DFT results

According to r2SCAN, Cl on O's site in amorphous Ga-Zn oxide (Ga:Zn = 1:1) (at an O site originally bonded to Ga at 1.92 Å, Ga at 1.96 Å, Zn at 2.00 Å, Zn at 2.21 Å, Fermi level at the conduction band minimum, against ½Cl2 and ½O2) (remark: a learned potential made the glass; not checked against measurements; one site in one model; the ion has left its site, so it's more like an interstitial near a neutral vacancy; includes a lasting rearrangement of the glass) has a ΔEf (charge -1) of 2.50 eV.

At the r2SCAN+rVV10 level, PhSH adsorbed on Ru(0001), with a full layer of H in fcc hollows (not dissociated, surface concentration 0.99E14 cm-2) shows an adsorbate charge state from Bader charge analysis (net charge, electron gain negative) of 0.08 e and an adsorbate-induced work function change of -0.38 eV.

According to rev-vdW-DF2, the reaction Ni(dmap)2* + H* → Ni(dmap)* + Hdmap* on Ni(111) (Hdmap: 1-dimethylamino-2-propanol, dmap: 1-dimethylamino-2-propoxide) (remark: this method missed its lab check; the saddle is only one stage's, and another may be higher; DFT didn't follow the whole path) has a reaction barrier referenced to the separately adsorbed reactants of 0.95 eV.

At the r2SCAN level, an α-In2Se3-structured Ga2Se3 single layer (at +4% biaxial strain, in a form with sixfold metals and the middle anion moved along a lattice vector, on the polar form's lattice) (remark: not checked against measurements) shows a relative energy with respect to the polar structure of -67.85 meV per 5-atom cell.